DFT (PBE) run on tetragonal NaEuZn2 in P4/mmm, No. 123, at 1.5 gigapascals finished: mean atomic volume = 23.5 Å^3/atom